We ran DFT-PBEsol on Ga2NAs (space group Cm) (+0.5% biaxial strain in the (001) plane) and found that its density of states within about 0.4 eV of the Fermi energy is 0.084 states/eV per atom, its ΔE vs. the undeformed cell is 0.409 meV/atom and its average in-plane stress (tensile positive) is 0.815 GPa.
When orthorhombic Ni2Si (+3% strain applied along the [100] axis) is calculated with DFT-PBEsol, the density of states within about 0.4 eV of the Fermi energy is 0.395 states/eV per atom, the ΔE vs. the undeformed cell is 3.987 meV/atom and the uniaxial stress (+ tensile, − compressive) is 3.368 GPa.
We ran DFT-PBEsol on Co2Mg11 (space group I-43m) (remark: doubtful) and found that its density of states within about 0.4 eV of the Fermi energy is 0.544 states/eV per atom.
When monoclinic ZrPt3Se8 (space group #10) (at a pressure of 2 GPa) is calculated with DFT-PBE, the density of states within about 0.4 eV of the Fermi energy is 0.277 states/eV per atom.